ScSnS2Cl (Pnma) by GGA-PBE -> mean atomic volume 25.6 Å³/atom
HfAs2 (Pnma) by r²SCAN -> mean atomic volume 18.8 Å³/atom
Lu2PtAl3 (P63/mmc) by r²SCAN -> mass density 9.45 g/cc, energy above the convex hull of competing phases 29 meV per atom, cohesive energy 5.05 eV/atom, DOS(EF) 0.65 per eV per atom
Tl4MoO5 (P31c) by r²SCAN -> mean atomic volume 25.8 Å³/atom